Simulation summary

isolated Ti adatom on Cu(110) under 3% biaxial compressive strain by transition-state theory on RPBE with r2SCAN+rVV10's prefactor (remark: not checked against measurements; the adatom is metastable, as it's lower once it enters or rearranges the surface; only a scale, as the barrier is under 3 kT) -> adatom hop rate per path along the easy diffusion direction at 250 °C 1.7e+11 s⁻¹, adatom hop rate per path along the easy diffusion direction at 400 °C 3.1e+11 s⁻¹